Simulation summary

When a Zn atom (bonded to 3 O and 1 H; to 4 O without the defect; 1.71 Å from the defect) (the lower in shift of 2 such) at an O vacancy holding two H (charge 0; as two H on metals; the missing O was bonded to 1 Ga and 3 Zn; nearest metals Ga at 1.8 Å, Zn at 2.0 Å, Zn at 2.7 Å, Zn at 2.8 Å and Zn at 3.1 Å) in amorphous Ga-Zn oxide (Ga:Zn = 1:5) is calculated with DFT (r2SCAN) (remark: not checked against measurements; a learned potential made the glass; with the core hole its sign may differ), the Zn 1s binding energy shift in the initial-state approximation, relative to the Zn mean in the pristine film is 0.15 eV and the initial-state Zn 1s core-level binding energy shift relative to the same atom in the defect-free structure is 0.55 eV.

We ran DFT (r2SCAN) on a Zn atom (bonded to 4 O; to 5 O without the defect; 1.81 Å from the defect) at an O vacancy (charge 0; the missing O was bonded to 1 In, 1 Ga and 2 Zn; nearest metals Zn at 1.7 Å, In at 1.7 Å, Zn at 1.8 Å, Ga at 2.4 Å and Ga at 3.6 Å) in amorphous indium gallium zinc oxide with an atomic ratio of In:Ga:Zn = 1:4:1 (remark: not checked against measurements; a learned potential made the glass; with the core hole its sign may differ) and found that its Zn 1s binding energy shift in the initial-state approximation, relative to the Zn mean in the pristine film is 0.91 eV and its initial-state Zn 1s core-level binding energy shift relative to the same atom in the defect-free structure is 0.63 eV.

When a Zn atom (bonded to 4 O; to 5 O without the defect; 2.63 Å from the defect) at an O vacancy with one H 3.9 Å away (charge -1; as H on metal; the missing O was bonded to 1 In, 2 Ga and 1 Zn; the metals nearest to the vacant site are Zn at 1.5 Å, Ga at 1.8 Å, Ga at 2.1 Å, Zn at 2.6 Å and In at 3.6 Å) in amorphous indium gallium zinc oxide with an atomic ratio of In:Ga:Zn = 2:3:1 is calculated with DFT (r2SCAN) (remark: not checked against measurements; a learned potential made the glass; metals trap two of the electrons, and in HSE06 such forms are almost never as stable as charge +1; without the cell's charged background, about 0.2 eV higher per unit of positive charge; with the core hole its sign may differ), the Zn 1s binding energy shift in the initial-state approximation, relative to the Zn mean in the pristine film is 0.23 eV and the initial-state Zn 1s core-level binding energy shift relative to the same atom in the defect-free structure is -0.36 eV.

When a Zn atom (bonded to 4 O; 3.88 Å from the defect) (the higher in shift of 2 such) at an O vacancy (charge 0; the missing O was bonded to 4 Zn; nearest metals Zn at 1.6 Å, Zn at 1.7 Å, Zn at 1.8 Å, Zn at 2.4 Å and Zn at 3.4 Å) in amorphous In-Zn oxide (In:Zn = 1:2) is calculated with DFT (r2SCAN) (remark: not checked against measurements; a learned potential made the glass; with the core hole its sign may differ), the Zn 1s binding energy shift in the initial-state approximation, relative to the Zn mean in the pristine film is 0.40 eV and the initial-state Zn 1s core-level binding energy shift relative to the same atom in the defect-free structure is 0.02 eV.

We ran DFT (r2SCAN) on a Zn atom (bonded to 4 O; 2.95 Å from the defect) at interstitial H (charge -1; as H on metal; nearest metals Zn at 1.6 Å, Zn at 1.8 Å, Zn at 3.0 Å, Zn at 3.6 Å and Ga at 3.7 Å) in amorphous In-Ga-Zn oxide (In:Ga:Zn = 3:1:2) (remark: not checked against measurements; a learned potential made the glass; usually not the lowest form at this charge; includes a lasting rearrangement of the glass; without the cell's charged background, about 0.2 eV higher per unit of positive charge; with the core hole its sign may differ) and found that its Zn 1s binding energy shift in the initial-state approximation, relative to the Zn mean in the pristine film is 0.33 eV and its initial-state Zn 1s core-level binding energy shift relative to the same atom in the defect-free structure is -0.09 eV.

We ran DFT (r2SCAN) on a Zn atom (bonded to 4 O; 3.37 Å from the defect) at an O vacancy with one H 2.2 Å away (charge -1; as H on metal; the missing O was bonded to 1 In and 2 Ga; the metals nearest to the vacant site are Ga at 1.0 Å, Ga at 1.8 Å, In at 2.7 Å, In at 3.0 Å and Zn at 3.4 Å) in amorphous indium gallium zinc oxide with an atomic ratio of In:Ga:Zn = 2:1:1 (remark: not checked against measurements; a learned potential made the glass; metals trap two of the electrons, and in HSE06 such forms are almost never as stable as charge +1; without the cell's charged background, about 0.2 eV higher per unit of positive charge; with the core hole its sign may differ) and found that its Zn 1s binding energy shift in the initial-state approximation, relative to the Zn mean in the pristine film is -0.14 eV and its initial-state Zn 1s core-level binding energy shift relative to the same atom in the defect-free structure is -0.44 eV.

We ran DFT (r2SCAN) on a Zn atom (bonded to 4 O; 3.80 Å from the defect) at interstitial H (charge -1; as a hydroxyl; nearest metals Zn at 2.4 Å, In at 2.4 Å, Zn at 2.4 Å, In at 2.5 Å and Zn at 2.9 Å) in amorphous indium gallium zinc oxide with an atomic ratio of In:Ga:Zn = 5:1:6 (remark: not checked against measurements; a learned potential made the glass; the structure isn't a minimum in HSE06; it may ionize in a larger cell; metals trap two of the electrons, and in HSE06 such forms are almost never as stable as charge +1; without the cell's charged background, about 0.2 eV higher per unit of positive charge; with the core hole its sign may differ) and found that its Zn 1s binding energy shift in the initial-state approximation, relative to the Zn mean in the pristine film is 0.38 eV and its initial-state Zn 1s core-level binding energy shift relative to the same atom in the defect-free structure is 0.19 eV.

When a Zn atom (bonded to 4 O; 2.79 Å from the defect) at an O vacancy with one H 3.5 Å away (charge -1; as H on metal; the missing O was bonded to 1 In and 3 Zn; the metals nearest to the vacant site are Zn at 1.5 Å, Zn at 2.0 Å, Zn at 2.1 Å, In at 2.1 Å and In at 3.5 Å) in amorphous In-Zn oxide (In:Zn = 1:3) is calculated with DFT (r2SCAN) (remark: not checked against measurements; a learned potential made the glass; it may ionize in a larger cell; metals trap two of the electrons, and in HSE06 such forms are almost never as stable as charge +1; without the cell's charged background, about 0.2 eV higher per unit of positive charge; with the core hole its sign may differ), the Zn 1s binding energy shift in the initial-state approximation, relative to the Zn mean in the pristine film is 0.37 eV and the initial-state Zn 1s core-level binding energy shift relative to the same atom in the defect-free structure is 0.13 eV.